According to PBE+D3(BJ), AlB3P4 (space group P-6m2) has a harmonic mean of the directional hole effective masses of 0.576 m_e.
At the PBE+D4 level, Li3Au intermetallic (space group Fm-3m) shows a DOS within ~0.2 eV of E_F of 0.312 states/eV per atom, a mean Fermi velocity ⟨v_F⟩ of 7.628 10⁵ m/s, a polycrystalline shear modulus in the Voigt-Reuss-Hill approximation of 12.08 GPa, a Hill Young's modulus E_H of 32.72 GPa, a single-crystal elastic constant C11 of 40.34 GPa and a single-crystal elastic constant C12 of 35.93 GPa.
At the DFT-r2SCAN level, ordered Hf0.5Ti0.5O2 (space group Pmmm) (-3.6% uniaxial strain along [100]) (remark: doubtful) shows a conduction-band effective mass of 0.87 m_e.
According to PBE+D3(BJ), ordered Ga0.5Al0.5Se0.75S0.25 (space group P3m1) (at 6 GPa) has a unit-cell edge length a of 3.594 Å, a c of 29.92 Å, a calculated density of 4.588 g/cc, an average nearest-neighbor distance of 2.374 Å, a smallest first-neighbour distance of gallium of 2.382 Å and a first-shell Ga bond distance (max.) of 2.411 Å.
In the lab, unstrained La2O3 (P-3m1) shows a band gap of 6.0 eV. According to HSE06@PBE, lanthanum sesquioxide (space group Ia-3) (on the lattice of Y2O3) has a calculated band gap of 5.0 eV.
According to DFT-PBEsol, RhCuAl4 intermetallic (space group P4/mmm) (at 6 GPa) has a DOS within ~0.2 eV of E_F of 0.442 states/eV per atom.
According to DFT-PBE, Ni8CO (space group P4/mmm) (no spin) (remark: doubtful: it includes the strain energy of another functional's geometry) has a total energy minus that of the run with ferromagnetic starting moments of 12.55 meV per Ni atom.
According to SevenNet-l3i5 (machine-learned potential), LiAlSn2O6 (lithium aluminum tin oxide) (space group R3) (+2.4% biaxial strain in the (0001) plane) has an energy relative to the unstrained structure of 12.51 meV atom⁻¹ and an avg. in-plane stress (+ = tension) of 7.442 GPa.
According to DFT-PBE, MgLa4Ni (space group F-43m) has a formation energy per atom of -0.2 eV atom⁻¹.
According to DFT-PBE, AlSc2InN4 (space group I4/mmm) (remark: without LO-TO splitting) has a highest Γ-point phonon frequency of 548 cm-1.
At the r2SCAN0 level, HfZr2TiO8 (space group P-42m) (at 5 GPa) shows a calculated smallest valence-to-conduction band gap at the same k-point of 6.271 eV.
According to DFT (LDA), Mo3ReS4Te4 (space group Pm) (+1.6% biaxial strain in the (001) plane) has a DOS within ~0.4 eV of E_F of 0.386 states/eV per atom.